Simulation summary

* a-SiO2 with an areal fluorine density of 4.1×10¹⁴ cm⁻², ligand transfer F* + AlCl3 → Cl* + AlFCl2, which hands Cl to a top Si atom (originally bonded to 3 O and 1 F), 1.45 nm² surface cell: ωB97M-V//r²SCAN+rVV10 with a CCSD(T) cluster correction (remark: r2SCAN+rVV10 missed its lab check on barriers; a higher saddle may lie on the way; one patch of a glass that a learned potential made; the surface is metastable, as it has a lower form) activation energy from the adsorbed state 1.18 eV, saddle-point energy relative to the separated reactants 0.33 eV, reverse barrier from the adsorbed products 0.92 eV, effective activation energy E_a,eff (largest uphill climb from any state to a later one, desorption included) 1.19 eV